r²SCAN+U gives Li$_2$Mn$_3$F$_8$ in P$\bar{1}$, no. 2 a cathode specific energy vs. Li metal of 664 Wh/kg.